DFT results

TiIrPdCu in F-43m
functional: optB86b-vdW
density of states within about 0.2 eV of the Fermi level: 0.332 states/eV per atom
mean Fermi velocity: 3.866 10⁵ m/s

L12 Al₃Zr
functional: LDA
density of states within about 0.2 eV of the Fermi level: 0.466 states/eV per atom
mean Fermi velocity: 7.013 10⁵ m/s

Pt5Ag in Cmmm
functional: SCAN+rVV10
density of states within about 0.2 eV of the Fermi level: 0.951 states/eV per atom

Ru4NiPdAl4 in Amm2, -1% uniaxial strain along [001]
functional: LDA
density of states within about 0.2 eV of the Fermi level: 1.085 states/eV per atom

HfNb₂TaN₄ in Pmm2
functional: r2SCAN+SOC
density of states within about 0.2 eV of the Fermi level: 0.389 states/eV per atom

CuRhHfSi₂ in I-4m2
functional: AM05
density of states within about 0.2 eV of the Fermi level: 0.418 states/eV per atom

HfNb2C in Cmmm
functional: LAK
density of states within about 0.2 eV of the Fermi level: 0.466 states/eV per atom
mean Fermi velocity: 4.331 10⁵ m/s

SnAlNb₄C₂ in P-6m2
functional: optB88-vdW
density of states within about 0.2 eV of the Fermi level: 0.451 states/eV per atom

Fe2MnPd in Cmmm
functional: r2SCAN
remark: not the ground state
density of states within about 0.2 eV of the Fermi level: 0.776 states/eV per atom
mean Fermi velocity: 3.375 10⁵ m/s
spin polarisation near the Fermi level: -65.13 %
largest spin moment on one atom: 3.794 μB

Zn₂AgAu₂Ba in P-3m1
functional: PBEsol+D3
density of states within about 0.2 eV of the Fermi level: 0.295 states/eV per atom

NbTi in Fd-3m
functional: r2SCAN
density of states within about 0.2 eV of the Fermi level: 1.893 states/eV per atom
mean Fermi velocity: 3.332 10⁵ m/s

Sc₃La₂P₄As in Imm2, +2.4% (010) biaxial strain, out-of-plane dimension fixed
functional: SCAN
density of states within about 0.2 eV of the Fermi level: 0.070 states/eV per atom

VTi₂Si₃ in Amm2
functional: r2SCAN
density of states within about 0.2 eV of the Fermi level: 0.554 states/eV per atom

HfPS in P4/nmm
functional: SG4
density of states within about 0.2 eV of the Fermi level: 0.285 states/eV per atom
shear modulus (Hill average): 63.92 GPa
Young's modulus (Hill average): 166.6 GPa
elastic constant C11: 197.6 GPa
elastic constant C12: 114.7 GPa
elastic constant C13: 107.3 GPa

inverse perovskite InLa₃O
functional: LDA
density of states within about 0.2 eV of the Fermi level: 0.655 states/eV per atom

TiWSi₂ in Imm2
functional: r2SCAN+D3(BJ)-ATM+SOC
density of states within about 0.2 eV of the Fermi level: 0.328 states/eV per atom
mean Fermi velocity: 5.483 10⁵ m/s